First-principles data

[rev-vdW-DF2] bare (111)-oriented Cu2O surface, ordered monolayer of the sulfonic acid C10H5F17O3S (R-SO3H → RSO3* + H*, R = 1H,1H,2H,2H-perfluorodecyl, H* on a surface anion) (remark: not checked against measurements; a non-stoichiometric surface may be more stable; a small difference, which magnifies errors; at one density or more, includes a rearrangement of the surface): energy change per molecule added on taking the packing density from 1.61 to 2.15 per nm² (negative if energy is released) = -2.9 eV, energy change per molecule added on taking the packing density from 2.15 to 3.23 per nm² (negative if energy is released) = -3.2 eV
[rev-vdW-DF2] adsorbate-free monoclinic HfO2(001) surface, ordered monolayer of the thiol C4H10S (R-SH → RS* + H*, R = butyl, H* on a surface anion) (remark: not checked against measurements; a small difference, which magnifies errors): energy change per molecule added on taking the packing density from 2.53 to 3.79 per nm² (negative if energy is released) = -1.6 eV
[BEEF-vdW on rev-vdW-DF2 geometries] clean Mo(110) single-crystal surface, ordered monolayer of the alkyne C10H18 (R-C≡CH → RCC* + ½ H2, R = octyl) (remark: not checked against measurements; a small difference, which magnifies errors): energy change per molecule added on taking the packing density from 3.58 to 4.09 per nm² (negative if energy is released) = -3.2 eV, energy change per molecule added on taking the packing density from 4.09 to 4.77 per nm² (negative if energy is released) = -2.6 eV
[r2SCAN+rVV10 on rev-vdW-DF2 geometries] bare (100)-oriented TiN surface, ordered monolayer of the amine C6H7N (R-NH2 → RNH2*, R = phenyl) (remark: not checked against measurements; a small difference, which magnifies errors): energy change per molecule added on taking the packing density from 3.20 to 3.74 per nm² (negative if energy is released) = -0.6 eV, energy change per molecule added on taking the packing density from 3.74 to 4.48 per nm² (negative if energy is released) = -0.8 eV
[optB88-vdW//r2SCAN+rVV10] amorphous Al2O3 surface with an OH density of 7.2 nm⁻², inhibitor layer of dichlorodimethylsilane (bound by SiMe2Cl2 + H* → SiC2H6Cl* + HCl), 1.11 nm² cell (remark: r2SCAN+rVV10 missed its lab check on layers' densities and losses; one patch of a glass that a learned potential made; the slab has a lower form): differential adsorption reaction energy per molecule, 0 → 0.9 molecules/nm² (negative = exothermic) = -0.80 eV, differential adsorption reaction energy per molecule, 0.9 → 1.8 molecules/nm² (negative = exothermic) = -0.88 eV, differential adsorption reaction energy per molecule, 1.8 → 2.7 molecules/nm² (negative = exothermic) = -0.54 eV, differential adsorption reaction energy per molecule, 2.7 → 3.6 molecules/nm² (negative = exothermic) = -0.03 eV, differential adsorption reaction energy per molecule, 3.6 → 4.5 molecules/nm² (negative = exothermic) = 2.17 eV
[rev-vdW-DF2//r2SCAN+rVV10] clean (110) facet of W, inhibitor layer of ethanol (bound by EtOH → C2H5O* + ½ H2), 1.48 nm² cell (remark: r2SCAN+rVV10 missed its lab check on layers' densities and losses): differential adsorption reaction energy per molecule, 0 → 0.7 molecules/nm² (negative = exothermic) = -1.68 eV, differential adsorption reaction energy per molecule, 0.7 → 1.3 molecules/nm² (negative = exothermic) = -1.54 eV, differential adsorption reaction energy per molecule, 1.3 → 2.7 molecules/nm² (negative = exothermic) = -1.56 eV, differential adsorption reaction energy per molecule, 2.7 → 3.4 molecules/nm² (negative = exothermic) = -1.58 eV, differential adsorption reaction energy per molecule, 3.4 → 4.7 molecules/nm² (negative = exothermic) = -1.36 eV, differential adsorption reaction energy per molecule, 4.7 → 5.4 molecules/nm² (negative = exothermic) = -0.89 eV
[rev-vdW-DF2//r2SCAN+rVV10] clean (111) facet of Cu, inhibitor layer of butanoic acid (bound by nPrCOOH → C4H7O2* + ½ H2), 1.48 nm² cell (remark: r2SCAN+rVV10 missed its lab check on layers' densities and losses): differential adsorption reaction energy per molecule, 0 → 0.7 molecules/nm² (negative = exothermic) = -0.63 eV, differential adsorption reaction energy per molecule, 0.7 → 1.3 molecules/nm² (negative = exothermic) = -0.71 eV, differential adsorption reaction energy per molecule, 1.3 → 2 molecules/nm² (negative = exothermic) = -0.66 eV, differential adsorption reaction energy per molecule, 2 → 2.7 molecules/nm² (negative = exothermic) = -0.78 eV, differential adsorption reaction energy per molecule, 2.7 → 3.4 molecules/nm² (negative = exothermic) = -0.76 eV, differential adsorption reaction energy per molecule, 3.4 → 4 molecules/nm² (negative = exothermic) = -0.70 eV
[r2SCAN+rVV10] amorphous SiO2 surface with an OH density of 4.1 nm⁻², inhibitor layer of bis(dimethylamino)dimethylsilane (bound by SiMe2(NMe2)2 + H* → SiC4H12N* + C2H7N), 1.45 nm² cell (remark: this method missed its lab check on layers' densities and losses; one patch of a glass that a learned potential made; the slab has a lower form): differential adsorption reaction energy per molecule, 0 → 0.7 molecules/nm² (negative = exothermic) = -1.47 eV, differential adsorption reaction energy per molecule, 0.7 → 1.4 molecules/nm² (negative = exothermic) = -0.77 eV, differential adsorption reaction energy per molecule, 1.4 → 2.1 molecules/nm² (negative = exothermic) = -1.12 eV, differential adsorption reaction energy per molecule, 2.1 → 2.8 molecules/nm² (negative = exothermic) = -0.52 eV
[rev-vdW-DF2//r2SCAN+rVV10] clean (0001) facet of Ru, inhibitor layer of benzotriazole (bound by benzotriazole → C6H5N3*), 1.57 nm² cell (remark: r2SCAN+rVV10 missed its lab check on layers' densities and losses): differential adsorption reaction energy per molecule, 0 → 0.6 molecules/nm² (negative = exothermic) = -4.21 eV, differential adsorption reaction energy per molecule, 0.6 → 1.3 molecules/nm² (negative = exothermic) = -3.80 eV, differential adsorption reaction energy per molecule, 1.3 → 1.9 molecules/nm² (negative = exothermic) = -3.04 eV, differential adsorption reaction energy per molecule, 1.9 → 2.5 molecules/nm² (negative = exothermic) = -2.10 eV
[optB88-vdW//r2SCAN+rVV10] bare Co(0001), inhibitor layer of butylphosphonic acid (bound by BuPO3H2 → PC4H10O3* + ½ H2), 1.47 nm² cell (remark: r2SCAN+rVV10 missed its lab check on layers' densities and losses): differential adsorption reaction energy per molecule, 4.1 → 4.8 molecules/nm² (negative = exothermic) = -1.99 eV, differential adsorption reaction energy per molecule, 4.8 → 5.4 molecules/nm² (negative = exothermic) = -1.91 eV, differential adsorption reaction energy per molecule, 5.4 → 6.1 molecules/nm² (negative = exothermic) = 2.10 eV